DFT results

- HgSnBi2, film with its surfaces parallel to the (11-20) planes, roughly 9 Å in thickness, corresponding to a {110} face of the cubic parent: DFT-PBEsol work function Φ 4.37 eV
- MgSc2Pd4Sn (space group R-3m, #166), (11-20) slab, t_film = 6.8 Å: WC work function Φ 3.80 eV
- NiSeS, substitutional nitrogen impurity at the sulfur site (N_S) in a sheet, 12.5% N doping: DFT (LDA) work function Φ 5.07 eV
- Nb2CuSi2 (space group Immm, #71), (100) slab, t_film = 3.7 Å: r²SCAN+SOC work function Φ 4.18 eV
- HgAs2 (space group P-3m1, #164), (11-20) slab, t_film = 5.5 Å: DFT-HSE06 work function Φ 4.27 eV
- Fe5Si (space group Cmmm), (010) surface, 5.9 Å film: DFT-PBEsol work function Φ 5.22 eV
- CeSbTe, film with its surfaces parallel to the (001) planes, ~9 Å thick: PBEsol+SOC work function Φ 4.46 eV
- Mo3Ge2Si4 (space group I4/mmm, #139), (110) slab, t_film = 9.1 Å: DFT-PBEsol work function Φ 4.31 eV
- CrB-type manganese monoboride, (001) slab, t_film = 13.2 Å: HSEsol work function Φ 4.49 eV
- Ag2F5 (space group C2/c, #15), (100) slab, t_film = 13.5 Å: HSEsol work function Φ 7.42 eV
- Mg5Ni (space group P4/mmm, #123), (110) slab, t_film = 6.6 Å: optB88-vdW work function Φ 3.83 eV
- trinickel boride (Ni3B) (space group I-4, #82), (110) slab, t_film = 11.8 Å: r²SCAN+rVV10 work function Φ 5.06 eV
- ZrPd2Cu, film with its surfaces parallel to the (100) planes, thickness ≈ 8 Å, indexed as {110} in the underlying tetragonal cell, Ag substituted for the outermost Cu: DFT-PBEsol work function Φ 4.31 eV
- VCoGe (space group Pnma, #62), (100) slab, t_film = 11.9 Å: DFT-HSE06 work function Φ 3.97 eV
- LaBi2Sb2 (space group Cmcm), (010) surface, 13.7 Å film: DFT-HSE06 work function Φ 4.09 eV
- La2SbO2 (space group I4/mmm, #139), (101) slab, t_film = 7.7 Å: DFT-r2SCAN (remark: doubtful: the cells may differ in a second way, such as a distortion that only some of them made, so their differences needn't come from the stated change) work function Φ 1.69 eV